## Ge₂N₂O in Cmc2₁
LDA results
computed band gap: 2.8 eV

## GaAlAs₂ in Pmn2₁, (110) face, film 3.6 angstroms in thickness
PBEsol results
surface energy: 1.0 J/m²

## PbSiCS in R3m, isolated sheet, 1-layer
revPBE+D3(BJ)+SOC results
remark: doubtful
ionization potential: 4.2 eV

## HfCl4 in P-1
PBE+D3(BJ) results
computed widest gap near the Fermi level: 3.966 eV
computed gap between filled and empty levels: 3.966 eV